1. wurtzite Al0.67Sc0.33N with La on 8.33% of the cation sites, (0001) film at 0% biaxial strain, one quasi-random Al28Sc16La4N48 cell: GGA-PBEsol (remark: the same calculation in r2SCAN+rVV10 missed its lab check) optical permittivity perpendicular to c 5.98, optical permittivity along c 6.15
2. wurtzite-structure AlN containing 16.7 at.% zinc and 16.7 at.% silicon relative to total cations, film orientation (0001), 0% biaxial strain, Al₃₂Zn₈Si₈N₄₈ simulation cell, one quasi-random structure: r2SCAN meta-GGA (remark: the same calculation in r2SCAN+rVV10 missed its lab check) optical permittivity perpendicular to c 4.45, optical permittivity along c 4.64
3. wurtzite-structure GaN with 16.7% of its cation sites occupied by Y, film orientation (0001), -3% biaxial strain, Ga₄₀Y₈N₄₈ simulation cell, one quasi-random structure: r2SCAN meta-GGA (remark: the same calculation in r2SCAN+rVV10 missed its lab check) optical permittivity perpendicular to c 5.61, optical permittivity along c 5.89
4. wurtzite-structure GaN with 33.3% of its cation sites occupied by Y, film orientation (0001), +3% biaxial strain, Ga₃₂Y₁₆N₄₈ simulation cell, one quasi-random structure: GGA-PBEsol (remark: the same calculation in r2SCAN+rVV10 missed its lab check) optical permittivity perpendicular to c 6.77, optical permittivity along c 6.80
5. wurtzite-structure GaN with 8.33% of its cation sites occupied by Sc, film orientation (0001), -3% biaxial strain, Ga₄₄Sc₄N₄₈ simulation cell, one quasi-random structure: DFT-LDA (remark: the same calculation in r2SCAN+rVV10 missed its lab check) optical permittivity perpendicular to c 5.62, optical permittivity along c 6.01
6. wurtzite Al₀.₇₅Sc₀.₂₅N:Si with 6.25% cation-site substitution and 2.08% of cation sites vacant for charge compensation, zero stress, one Al₃₂Sc₁₂Si₃N₄₈ special quasirandom structure (SQS): DFT-LDA (remark: the same calculation in r2SCAN+rVV10 missed its lab check) optical permittivity perpendicular to c 5.16, optical permittivity along c 5.43
7. wurtzite-structure AlN containing 16.7 at.% calcium and 16.7 at.% tin relative to total cations, zero stress, one Al₃₂Ca₈Sn₈N₄₈ special quasirandom structure (SQS): GGA-PBEsol (remark: the same calculation in r2SCAN+rVV10 missed its lab check) optical permittivity perpendicular to c 5.46, optical permittivity along c 5.69
8. wurtzite-structure GaN with 12.5% of its cation sites occupied by Sc, zero stress, one Ga₄₂Sc₆N₄₈ special quasirandom structure (SQS): DFT-LDA (remark: the same calculation in r2SCAN+rVV10 missed its lab check) optical permittivity perpendicular to c 5.86, optical permittivity along c 6.04
9. wurtzite-structure GaN containing 12.5 at.% calcium and 12.5 at.% titanium relative to total cations, zero stress, one Ga₃₆Ca₆Ti₆N₄₈ special quasirandom structure (SQS): r2SCAN meta-GGA (remark: the same calculation in r2SCAN+rVV10 missed its lab check) optical permittivity perpendicular to c 5.88, optical permittivity along c 6.07
10. wurtzite-structure Al₀.₆₇Sc₀.₃₃N with 4.17% of its cation sites occupied by Gd, zero stress, one Al₃₀Sc₁₆Gd₂N₄₈ special quasirandom structure (SQS): HSE06 hybrid DFT (remark: the same calculation in r2SCAN+rVV10 missed its lab check) optical permittivity perpendicular to c 4.87, optical permittivity along c 5.06
11. wurtzite AlN with Be on 8.33% of the cation sites and Hf on 8.33% of the cation sites, stress-free, one quasi-random Al40Be4Hf4N48 cell: HSE06 hybrid DFT (remark: the same calculation in r2SCAN+rVV10 missed its lab check) optical permittivity perpendicular to c 4.42, optical permittivity along c 4.66
12. wurtzite-structure GaN containing 25 at.% zinc and 25 at.% hafnium relative to total cations, zero stress, one Ga₂₄Zn₁₂Hf₁₂N₄₈ special quasirandom structure (SQS): GGA-PBEsol (remark: the same calculation in r2SCAN+rVV10 missed its lab check) optical permittivity perpendicular to c 6.73, optical permittivity along c 6.96
13. magnesium-doped wurtzite ZnO, 50% of cation sites, column-ordered along the c direction, fully relaxed Zn₂₄Mg₂₄O₄₈ supercell: r2SCAN+rVV10 (remark: this method missed its lab check) optical permittivity perpendicular to c 3.40, optical permittivity along c 3.47
14. wurtzite-structure AlN containing 8.33 at.% zinc and 8.33 at.% zirconium relative to total cations, film orientation (0001), +3% biaxial strain, Al₄₀Zn₄Zr₄N₄₈ simulation cell, one quasi-random structure: r2SCAN+rVV10 (remark: this method missed its lab check) optical permittivity perpendicular to c 4.77, optical permittivity along c 5.02
15. wurtzite-structure Al₀.₈₃Sc₀.₁₇N with 16.7% of its cation sites occupied by Gd, zero stress, one Al₃₂Sc₈Gd₈N₄₈ special quasirandom structure (SQS): r2SCAN meta-GGA (remark: the same calculation in r2SCAN+rVV10 missed its lab check) optical permittivity perpendicular to c 5.20, optical permittivity along c 5.32
16. wurtzite AlN with Mg on 16.7% of the cation sites and Hf on 16.7% of the cation sites, (0001) film at -1% biaxial strain, one quasi-random Al32Mg8Hf8N48 cell: DFT-LDA (remark: the same calculation in r2SCAN+rVV10 missed its lab check) optical permittivity perpendicular to c 5.13, optical permittivity along c 5.42
17. wurtzite-structure AlN with 41.7% of its cation sites occupied by Lu, zero stress, one Al₂₈Lu₂₀N₄₈ special quasirandom structure (SQS): HSE06 hybrid DFT (remark: the same calculation in r2SCAN+rVV10 missed its lab check) optical permittivity perpendicular to c 4.90, optical permittivity along c 5.08
18. wurtzite-structure Al₀.₇₅Sc₀.₂₅N with 16.7% of its cation sites occupied by In, zero stress, one Al₂₈Sc₁₂In₈N₄₈ special quasirandom structure (SQS): HSE06 hybrid DFT (remark: the same calculation in r2SCAN+rVV10 missed its lab check) optical permittivity perpendicular to c 4.89, optical permittivity along c 5.10
19. wurtzite-structure ZnO containing 8.33 at.% lithium and 8.33 at.% indium relative to total cations, zero stress, one Zn₄₀Li₄In₄O₄₈ special quasirandom structure (SQS): GGA-PBEsol (remark: the same calculation in r2SCAN+rVV10 missed its lab check; the gap is narrow, which makes responses unsure) optical permittivity perpendicular to c 5.47, optical permittivity along c 5.49
20. wurtzite AlN with Lu on 33.3% of the cation sites, (0001) film at +1% biaxial strain, one quasi-random Al32Lu16N48 cell: GGA-PBEsol (remark: the same calculation in r2SCAN+rVV10 missed its lab check) optical permittivity perpendicular to c 5.49, optical permittivity along c 5.74
21. wurtzite AlN with Sc on 33.3% of the cation sites, (0001) film at +3% biaxial strain, one quasi-random Al32Sc16N48 cell: DFT-LDA (remark: the same calculation in r2SCAN+rVV10 missed its lab check) optical permittivity perpendicular to c 5.46, optical permittivity along c 5.91
22. wurtzite-structure AlN containing 12.5 at.% magnesium and 12.5 at.% germanium relative to total cations, zero stress, one Al₃₆Mg₆Ge₆N₄₈ special quasirandom structure (SQS): DFT-LDA (remark: the same calculation in r2SCAN+rVV10 missed its lab check) optical permittivity perpendicular to c 4.66, optical permittivity along c 4.90
23. wurtzite-structure AlN with 4.17% of its cation sites occupied by Y, zero stress, one Al₄₆Y₂N₄₈ special quasirandom structure (SQS): GGA-PBEsol (remark: the same calculation in r2SCAN+rVV10 missed its lab check) optical permittivity perpendicular to c 4.70, optical permittivity along c 4.91
24. Zn-doped wurtzite Al₀.₆₇Sc₀.₃₃N with 6.25% cation substitution and compensating N vacancies on 2.08% of N sites, zero stress, one Al₂₉Sc₁₆Zn₃N₄₇ special quasirandom structure (SQS): r2SCAN meta-GGA (remark: the same calculation in r2SCAN+rVV10 missed its lab check) optical permittivity perpendicular to c 5.11, optical permittivity along c 5.38
25. wurtzite-structure AlN containing 16.7 at.% zinc and 16.7 at.% titanium relative to total cations, film orientation (0001), -3% biaxial strain, Al₃₂Zn₈Ti₈N₄₈ simulation cell, one quasi-random structure: r2SCAN meta-GGA (remark: the same calculation in r2SCAN+rVV10 missed its lab check) optical permittivity perpendicular to c 5.26, optical permittivity along c 5.56
26. wurtzite-structure GaN containing 33.3 at.% zinc and 16.7 at.% niobium relative to total cations, zero stress, one Ga₂₄Zn₁₆Nb₈N₄₈ special quasirandom structure (SQS): GGA-PBEsol (remark: the same calculation in r2SCAN+rVV10 missed its lab check) optical permittivity perpendicular to c 7.40, optical permittivity along c 7.87
27. As-doped wurtzite Al₀.₇₅Sc₀.₂₅N (8.33% anion substitution), zero stress, one Al₃₆Sc₁₂N₄₄As₄ special quasirandom structure (SQS): HSE06 hybrid DFT (remark: the same calculation in r2SCAN+rVV10 missed its lab check) optical permittivity perpendicular to c 5.21, optical permittivity along c 5.59
28. wurtzite-structure GaN containing 16.7 at.% beryllium and 16.7 at.% zirconium relative to total cations, zero stress, one Ga₃₂Be₈Zr₈N₄₈ special quasirandom structure (SQS): GGA-PBEsol (remark: the same calculation in r2SCAN+rVV10 missed its lab check) optical permittivity perpendicular to c 6.47, optical permittivity along c 6.66
29. wurtzite AlN with Mg on 4.17% of the cation sites and Ge on 4.17% of the cation sites, stress-free, one quasi-random Al44Mg2Ge2N48 cell: r2SCAN+rVV10 (remark: this method missed its lab check) optical permittivity perpendicular to c 4.24, optical permittivity along c 4.43
30. wurtzite GaN with Y on 8.33% of the cation sites, stress-free, one quasi-random Ga44Y4N48 cell: HSE06 hybrid DFT (remark: the same calculation in r2SCAN+rVV10 missed its lab check) optical permittivity perpendicular to c 5.24, optical permittivity along c 5.37
31. wurtzite-structure AlN containing 4.17 at.% strontium and 4.17 at.% hafnium relative to total cations, zero stress, one Al₄₄Sr₂Hf₂N₄₈ special quasirandom structure (SQS): GGA-PBEsol (remark: the same calculation in r2SCAN+rVV10 missed its lab check) optical permittivity perpendicular to c 4.84, optical permittivity along c 5.07
32. wurtzite-structure AlN containing 16.7 at.% indium and 16.7 at.% gadolinium relative to total cations, zero stress, one Al₃₂In₈Gd₈N₄₈ special quasirandom structure (SQS): r2SCAN meta-GGA (remark: the same calculation in r2SCAN+rVV10 missed its lab check) optical permittivity perpendicular to c 5.21, optical permittivity along c 5.35